crystal & space group & system & method & remark & result \\
\hline
amorphous Ga-Zn oxide (Ga:Zn = 1:5) & - & O atom (bonded to 4 Zn; 3.72 Å from the defect) at an O vacancy (charge 0; the missing O was bonded to 1 Ga and 2 Zn; nearest metals Ga at 1.5 Å, Zn at 1.5 Å, Zn at 2.2 Å, Zn at 3.2 Å and Zn at 3.6 Å) & HSE06 on r2SCAN geometries & such values missed their lab check; a learned potential made the glass & quadrupole coupling C_Q of ¹⁷O 1.63 MHz \\
the reaction N2O* → NO* + N* on Rh(111) precovered with 1.9 (EtCp) per nm² & - & 1.57 nm² cell & optB88-vdW//rev-vdW-DF2 & not checked against measurements & reaction energy (each species adsorbed separately) -1.61 eV \\
thermal ALD of Pt on Pt(111) from Pt(CH2CHCH2)2, then CH3CH2I, then H2 & - & doses: 10 Pa for 2 s then 100 Pa for 10 s then 100 Pa for 10 s, with 5 s purges & a mean-field microkinetic model on r2SCAN+rVV10//rev-vdW-DF2 (worse than guessing on published processes) & this model missed its lab check; the precursor already loosens a ligand as it lands; the model has no sink for the precursor's carbon, so any that stays limits growth; no sign that the precursor is stable; the window has gaps; near this end, growth that counts as self-limited may still rise with the dose & highest temperature of the ALD window (scanned from 50 to 400 °C) 400 °C \\
amorphous phase of In-Ga-Zn-O with 3:1:1 cation stoichiometry & - & O atom (bonded to 3 In and 1 Ga; 2.87 Å from the defect) at an O vacancy (charge +2; the missing O was bonded to 3 In; nearest metals In at 2.2 Å, In at 2.5 Å, In at 3.1 Å, Ga at 3.5 Å and In at 3.5 Å) & DFT (r2SCAN) & not checked against measurements; a learned potential made the glass; without the cell's charged background, about 0.2 eV higher per unit of positive charge; with the core hole its sign may differ & initial-state O 1s binding-energy shift (relative to its element's mean in the defect-free film) 0.68 eV; initial-state O 1s binding-energy shift (relative to the same atom without the defect) 0.43 eV \\
reaction Mo((CH3)3CN)2(N(CH3)2)2* → Mo((CH3)3CN)2(CH3NCH2)(N(CH3)2)* + H* on Si-terminated tetragonal MoSi2(112) precovered with 4.8 H per nm² & - & 1.65 nm² cell & RPBE//rev-vdW-DF2 & the barrier may be far too high, as the path may not begin at the reactant's lowest pose; the surface itself rearranges; the layer rearranges into a higher form than its reference, and a lower one may exist; the reactant is unbound in this method, so this means little & activation barrier from the adsorbed reactant 1.88 eV \\
α-alumina & R-3c, rhombohedral & chlorine-on-oxygen substitution next to a chlorine-on-oxygen substitution, charge +1, spin 1/2, about C1 symmetry, nucleus: Al with 3 O at 1.78 to 1.80 Å, part of the defect and with the most spin & hybrid DFT (HSE06) & this charge is never the stable one; the isotropic part lacks core polarization & isotropic ²⁷Al hyperfine coupling a 1107 MHz; axial ²⁷Al hyperfine coupling b (A∥ = a + 2b) 39.7 MHz \\
α-cristobalite SiO2(101) surface with 4.9 single silanol groups per nm² & - & band of the Si-O stretch of OH bonded to Hf and Si (one mode per cell) at the reacting site after the step Hf-O-H* + AlMe3 → Hf-O-AlMe2* + CH4 (earlier: HfCl4 binds at O-H and loses Cl as HCl, then H2O replaces the grafted group's Cl with OH, releasing HCl (three times)), 1.6 nm² cell & rev-vdW-DF2 & such values missed their lab check in r2SCAN+rVV10; the product may have lower forms & harmonic wavenumber 782 cm-1 \\
GaN (gallium nitride) & - & magnesium-on-gallium substitution next to interstitial lithium, charge 0, atom: Mg with 4 N at 1.96 to 2.11 Å and 1 Li at 2.30 Å, part of the defect & DFT (r2SCAN) & - & Bader charge of Mg (ground state) 1.61 e \\
amorphous Ga-Zn-O with Ga:Zn = 2:1 & - & O atom (bonded to 2 Ga and 1 Zn; 3.75 Å from the defect) at interstitial H (charge -1; as a hydroxyl; nearest metals Ga at 2.5 Å, Zn at 2.5 Å, Zn at 2.5 Å, Zn at 2.6 Å and Ga at 2.7 Å) & HSE06 on r2SCAN geometries & such values missed their lab check; a learned potential made the glass; metals trap two of the electrons; includes a lasting rearrangement of the glass & quadrupole coupling C_Q of ¹⁷O 4.46 MHz \\
InGaZnO4 quenched into the amorphous state at 270 K ps⁻¹ & - & H atom (neighbours Ga at 1.53 Å (which has 3 O); nearest O at 2.58 and 2.63 Å) at an O vacancy with one H 4.6 Å away (charge +1; as H on metal; the missing O was bonded to 1 In and 3 Zn; the metals nearest to the vacant site are Zn at 1.9 Å, Zn at 2.3 Å, In at 2.6 Å, Zn at 2.9 Å and Ga at 3.2 Å) & HSE06 on r2SCAN geometries & such values missed their lab check, which had only other elements; a learned potential made the glass; includes a lasting rearrangement of the glass & quadrupole coupling C_Q of ²H 0.090 MHz; field-gradient asymmetry η 0.01 \\
amorphous In-Ga-Zn oxide (In:Ga:Zn = 3:2:1) & - & In atom (bonded to 6 O and 1 H; to 6 O without the defect; 2.32 Å from the defect) at interstitial H (charge -1; as H on metal; nearest metals Ga at 1.5 Å, In at 2.3 Å, Ga at 3.4 Å, Ga at 3.7 Å and Zn at 3.8 Å) & DFT (r2SCAN) & not checked against measurements; a learned potential made the glass; usually not the lowest form at this charge; includes a lasting rearrangement of the glass; without the cell's charged background, about 0.2 eV higher per unit of positive charge; with the core hole its sign may differ & initial-state In 1s binding-energy shift (relative to its element's mean in the defect-free film) -0.08 eV; initial-state In 1s binding-energy shift (relative to the same atom without the defect) 0.08 eV \\
wurtzite ZnS containing 33.3 at.% magnesium relative to total cations & - & stress-free, one quasi-random Zn32Mg16S48 cell, lowest unconstrained path found for polarization reversal in 48 formula units & r2SCAN+rVV10 & - & volume per cation site (at the transition state) 41.67 Å³; c/a ratio (at the transition state) 1.629; theoretical band gap (at the transition state) 3.0 eV \\
monoclinic hafnium oxide & P21/c, monoclinic & scandium-on-hafnium substitution next to an oxygen monovacancy, charge 0, spin 1/2, on the O site with 3 Hf at a mean 2.08 Å, about C1 symmetry, nucleus: Hf with 7 O at 2.05 to 2.25 Å, 3.38 Å from the atom with the most spin & hybrid DFT (HSE06) & - & net spin on the atom (in its Voronoi cell) 0.005 electrons; net d spin on the atom (in its PAW sphere) 0.005 electrons \\
amorphous In-Ga-Zn oxide (In:Ga:Zn = 1:3:6) & - & O atom (bonded to 1 Ga and 2 Zn; 2.55 Å from the defect) at an O vacancy holding two H (charge +2; as one H on metal and a hydroxyl; the missing O was bonded to 2 Ga and 1 Zn; nearest metals Ga at 1.8 Å, Ga at 1.9 Å, Zn at 2.6 Å, Zn at 3.2 Å and Ga at 3.4 Å) & LAK on r2SCAN geometries & such values missed their lab check; a learned potential made the glass & quadrupole coupling C_Q of ¹⁷O 3.93 MHz \\
vacancy-compensated Gd-doped Hf0.5Zr0.5O2 in the antipolar Pbca structure, 6.25% Gd on cation sites, 1.56% V_O on O sites & - & clamped to the polar phase's (001) plane at +2% biaxial strain, in its own lowest orientation, one quasi-random Hf15Zr15Gd2O63 cell & DFT (r2SCAN) & not checked against measurements & shortest edge of the pseudocubic cell 4.972 Å; middle edge of the pseudocubic cell 5.172 Å; longest edge of the pseudocubic cell 5.390 Å \\
the reaction Ru(CH3CH(CH2)CH3)Cl(CO)3* + H* → RuCl(CO)3* + CH3CH(CH3)CH3* on Al/Ru-terminated RuAl(110) & - & - & harmonic transition-state theory on r2SCAN+rVV10//rev-vdW-DF2 & the same calculation in rev-vdW-DF2 missed its lab check on barriers; a much lower path may exist; the slab's lower magnetic state isn't used & log10 of the backward rate constant in s⁻¹ (300 °C, per site at unit coverages) -3.8 \\
dissociation step *Mo(CH2CHCHCH2)3 → *Mo(CH2CHCHCH2)2 + *CH2CHCHCH2 on O/Mo(110) with 11.4 O atoms per nm² already on the surface & - & 1.75 nm² cell & rev-vdW-DF2 & this method missed its lab check on clean surfaces' barriers; the layer has a lower arrangement that the search missed; the barrier may be far too high, as the path may not begin at the reactant's lowest pose; the layer rearranges into a higher form than its reference, and a lower one may exist; any barrier to entering the layer is left out; only an estimate, as no saddle converged & energy of the transition state relative to the gas-phase reactant 0.08 eV \\
4H-SiC & P63mc & vanadium (V, which isn't a vacancy) on Si's site next to a vacancy of Si, in its lowest form at each charge & DD-r2SCAN & the spin is unsure; not checked against measurements & lowest principal value of the elastic dipole (positive if it expands the crystal) (charge -2, Fermi level at the valence band top) 4.6 eV; middle principal value of the elastic dipole (positive if it expands the crystal) (charge -2, Fermi level at the valence band top) 6.5 eV; highest principal value of the elastic dipole (positive if it expands the crystal) (charge -2, Fermi level at the valence band top) 10.2 eV \\
ZnO with 8.33% cation-site Cd doping in the layered-hexagonal (h-BN-type) phase, layers held planar & - & clamped to the wurtzite phase's (0001) plane at 0% biaxial strain, one quasi-random Zn44Cd4O48 cell & DFT (LDA) & not checked against measurements & energy relative to the wurtzite film 261.9 meV per formula unit \\
clean Cu(110) + 1.4 N/nm² & - & recoil ejection of N from the surface, kick along the outward normal to the N atom, which has 5 N-Cu bonds to the surface and is outermost, 0.72 nm² cell at 0 K, one trajectory after a recoil of 4.789 eV & r2SCAN molecular dynamics & - & rise of the N (at 6.83 fs) 0.54 Å; rise of the N (at 14.98 fs) 1.06 Å; rise of the N (at 26.64 fs) 1.58 Å; rise of the N (at 40.11 fs) 2.01 Å; rise of the N (at 62.56 fs) 2.54 Å \\
gaseous GeMe3(OiPr) & - & name: isopropoxytrimethylgermane & binary-encounter-Bethe (BEB) theory on Hartree-Fock orbitals with an ωB97M-V threshold & this method missed its lab check & peak total electron-impact ionization cross section 21.3 Å² \\
amorphous Ga-Zn-O with Ga:Zn = 5:1 & - & Ga atom (bonded to 4 O; 3.30 Å from the defect) at interstitial H (charge -1; as H on metal; nearest metals Ga at 1.6 Å, Ga at 2.3 Å, Ga at 2.8 Å, Ga at 2.9 Å and Zn at 3.0 Å) & HSE06 on r2SCAN geometries & such values missed their lab check; a learned potential made the glass; usually not the lowest form at this charge & quadrupole coupling C_Q of ⁷¹Ga -14.7 MHz \\
SiN(CH3)2(ads) on CoSi2(110) with Co/Si termination & - & - & rev-vdW-DF2 & - & shortest bond from adsorbate Si to surface Co 2.53 Å; shortest bond from adsorbate Si to surface Si 2.62 Å; C-N bond length within the adsorbate 1.45 Å; N-Si bond length within the adsorbate 1.72 Å \\
CdTe (F-43m) with Br on 1.56% of the Te sites (2.3×10²⁰ cm⁻³) & - & periodic array of neutral dopants, at the undoped r2SCAN+rVV10 lattice, no spin-orbit coupling & DFT (r2SCAN) & not checked against measurements & Fermi level above the conduction band edge 0.749 eV \\